Simulation summary

rhombohedral BiFeO3 (R3c), neutral O vacancy, 30-atom cell, from the pure elements
functional: PBE
formation energy: 3.22 eV

Au3Ag (R-3m), neutral Au vacancy (site 1 of 4), 32-atom cell, Au-rich
functional: PBE
remark: doubtful: it includes the strain energy of another functional's geometry
formation energy: 0.44 eV

ordered Si₀.₅Ge₀.₅ (Pm, #6), Si_{Ge}[0] defect (site 8 of 8), 32-atom simulation cell, Si-rich chemical potentials
functional: PBE
remark: doubtful
formation energy: 0.06 eV

ordered GaAs₀.₆Sb₀.₄ (Cm, #8), V_{As}[0] defect (site 3 of 3), relative to the pure elements, supercell of 30 atoms
functional: PBEsol+D3
remark: doubtful: it includes the strain energy of another functional's geometry
formation energy: 2.40 eV